First-principles data

Task: estimate the r²SCAN+rVV10 result for copper-site cobalt in stannite Cu2ZnGeS4 (1 in 10).
Answer: M_tot per cell 2 μB and highest spin moment of any atom 1.794 μB

Task: estimate the LDA result for lanthanum-site barium (site 2 of 2) in rhombohedral La2 O6 Sc1 Y1 (space group R3, No. 146) (1 in 6) (remark: doubtful: the moment doesn't fit the electron count, so bands are partly filled on this k-mesh).
Answer: M_tot per cell 0.896 μB and highest spin moment of any atom 0.159 μB

Task: estimate the MS1 result for Nb4MnFe5Al2 (space group Amm2) (remark: doubtful: it includes the strain energy of another functional's geometry).
Answer: enthalpy of formation -0.3 eV per atom

Q: What does r²SCAN give for Co substituting for Ni in NbNi2Al5 (space group C2/m) (1 in 8)?
A: The unit-cell edge length a is 5.573 angstrom, the lattice parameter b is 5.571 angstrom, the unit-cell parameter c is 7.622 angstrom, the average distance from the dopant site to its 12 nearest neighbors is 2.556 angstrom and the ΔV/V (per-atom volumes) is -0.237 %.

Task: estimate the r²SCAN result for a neutral palladium-on-antimony antisite defect (4-fold site) in tetragonal Ag1 Ca2 Pd4 Sb3 (space group P-4m2, No. 115) (30-atom cell, from the pure elements).
Answer: E_f 1.5 eV

Task: estimate the HSE06 result for boron-site gallium (site 3 of 4) in monoclinic B4 Co2 Fe1 Ni1 (space group Pm, No. 6) (1 in 16).
Answer: DOS within ~0.4 eV of E_F 0.103 states/eV per atom

Q: What does PBEsol give for a neutral manganese-on-iron antisite defect (site 2 of 5) in monoclinic Fe8 Mn1 Pd1 Pt2 (space group Pm, No. 6) (24-atom cell) (remark: not the ground state; doubtful: the cells may differ in a second way, such as a distortion that only some of them made, so their differences needn't come from the stated change)?
A: The DOS within ~0.4 eV of E_F is 1.231 states/eV per atom, the spin polarization around the Fermi energy is -15.82 % and the M_tot per cell is 50.11 μB.

Q: What does PBEsol give for a neutral missing nickel atom in tetragonal Al5 Ni1 (space group I4/mcm, No. 140) (48-atom cell, Ni-rich)?
A: The E_f is 2.8 eV.